Simulation summary

HISS gives V_O near the a-Al2O3/a-SiO2 interface (d_int = 1.2 Å (in a-Al2O3, from interface #1)) (remark: one site in one model; a nearby site is lower; a lower state of another sort isn't counted; includes a wider rearrangement of the stack; a lower structure may be missing; the same calculation in HSE06 missed its lab check) a transition level above valence band of amorphous Al2O3 (+2/0) of 4.29 eV.